Simulation summary

At the r²SCAN+rVV10 level, cubic spinel In2ZnS4 shows a density of 4.72 g/cm3, a formation energy ΔE_cp relative to the most competing phases of -9 meV per atom and an E_coh of 3.59 eV/atom. When it is measured, the density is 4.74 g/cm³ (spinel, prepared at 40 kbar and 670 K, quenched).
According to r²SCAN+rVV10, Sn2TlCsS3 in #5 has a density of 5.16 g/cm3, a formation energy ΔE_cp relative to the most competing phases of 28 meV per atom and an E_coh of 3.47 eV/atom.
At the r²SCAN level, HoRh3B2 in P6/mmm shows a density of 10.56 g/cm3, a formation energy ΔE_cp relative to the most competing phases of -4 meV per atom and a total density of states (TDOS) at E_F of 0.36 per eV per atom.
At the r²SCAN level, CoFeCaB6 in #44 shows a density of 4.58 g/cm3, a formation energy ΔE_cp relative to the most competing phases of 67 meV per atom, an E_coh of 5.75 eV/atom and a total density of states (TDOS) at E_F of 0.17 per eV per atom.
At the r²SCAN+U level, Li2NiGe3O8 in P4332 shows a density of 5.06 g/cm3 and a formation energy ΔE_cp relative to the most competing phases of -26 meV per atom.
At the r²SCAN+rVV10 level, Bi6SnCu2 in #166 shows a density of 9.23 g/cm3, a formation energy ΔE_cp relative to the most competing phases of 103 meV per atom, an E_coh of 2.90 eV/atom and a total density of states (TDOS) at E_F of 0.412 per eV per atom.
At the r²SCAN+U level, bixbyite-type Ti2O3 shows a density of 4.32 g/cm3 and a formation energy ΔE_cp relative to the most competing phases of -44 meV per atom. Experimentally, Ti2O3 (corundum, R-3c) has a density of 4486 kg/m³ (calculated density).
At the r²SCAN level, NaK2P in #160 shows a density of 1.81 g/cm3, a formation energy ΔE_cp relative to the most competing phases of 49 meV per atom and an E_coh of 1.90 eV/atom.
According to r²SCAN, Nb10ZrN in #129 has a density of 8.35 g/cm3, a formation energy ΔE_cp relative to the most competing phases of 13 meV per atom, an E_coh of 6.55 eV/atom and a total density of states (TDOS) at E_F of 1.08 per eV per atom.
According to r²SCAN+rVV10, GaGe4As in #156 has a density of 5.32 g/cm3, a formation energy ΔE_cp relative to the most competing phases of 29 meV per atom and an E_coh of 3.84 eV/atom.
At the r²SCAN level, Sc7CaO8 in #225 shows a density of 4.46 g/cm3, an E_coh of 6.42 eV/atom and a total density of states (TDOS) at E_F of 0.378 per eV per atom.
According to r²SCAN, SnIn2CdP4 in #82 has a density of 4.74 g/cm3, a formation energy ΔE_cp relative to the most competing phases of 7 meV per atom and an E_coh of 3.11 eV/atom.
According to r²SCAN, Ta3HfC2 in #6 has a density of 14.40 g/cm3, a formation energy ΔE_cp relative to the most competing phases of 92 meV per atom, an E_coh of 8.19 eV/atom and a total density of states (TDOS) at E_F of 0.50 per eV per atom.
According to r²SCAN, Co2NiCaO6 in #8 has a density of 4.67 g/cm3, a formation energy ΔE_cp relative to the most competing phases of -18 meV per atom and an E_coh of 5.02 eV/atom.
According to r²SCAN+rVV10, AlYLa2Te6 in #36 has a density of 5.53 g/cm3, a formation energy ΔE_cp relative to the most competing phases of 40 meV per atom and an E_coh of 4.59 eV/atom.
According to r²SCAN+rVV10, Cu3GeS4 in #215 has a density of 4.05 g/cm3, a formation energy ΔE_cp relative to the most competing phases of 258 meV per atom, an E_coh of 3.77 eV/atom and a total density of states (TDOS) at E_F of 0.69 per eV per atom.